Compound	Theory	Remark	log10 k_fwd (s⁻¹) at 200 °C	log10 k_fwd (s⁻¹) at 300 °C	log10 k_fwd (s⁻¹) at 400 °C	Base-10 logarithm of the per-site reverse rate constant in s⁻¹ at 300 °C and unit coverages
the reaction CH2CH* → CH2C* + H* on Ir(111)	harmonic transition-state theory on rev-vdW-DF2	this method missed its lab check on barriers	12.1	12.3	12.5	7.3
Co(CH3N(CH3)CH2CHN(CH3)CH3)* → Co* + CH3N(CH3)CH2CHN(CH3)CH3* on Co(0001)	harmonic transition-state theory on rev-vdW-DF2	this method missed its lab check on barriers	3.6	5.2	6.4	6.5
loss of one O atom from adsorbed HCO to the Al/Sc-terminated Al3Sc(111) surface, leaving CH* and O*	harmonic transition-state theory on optB88-vdW//rev-vdW-DF2	the same calculation in rev-vdW-DF2 missed its lab check on barriers	11.7	12.0	12.2	-5.9
*CH3C(C)CH2 → *CH3C(C)CH + *H over Ni(111)	harmonic transition-state theory on r2SCAN+rVV10//rev-vdW-DF2	the same calculation in rev-vdW-DF2 missed its lab check on barriers	8.3	9.2	9.8	8.3